According to r2SCAN, the (Mo(In) + O(i)) complex in bixbyite indium(III) oxide (charge +3, on the In site with 6 O at 2.13 to 2.23 Å, atom: In with 6 O at 2.08 to 2.41 Å, 3.3 Å from the defect) has a Bader charge of In (ground state) of 1.93 e and a change in the Bader charge of In (from the perfect crystal) of 0.00 e.